{"compound": "hexagonal PrCl2F", "space_group": "P63/mmc", "method": "r2SCAN", "hole Fröhlich polaron binding energy [meV]": 157, "electron polaron binding energy (Fröhlich model) [meV]": 149}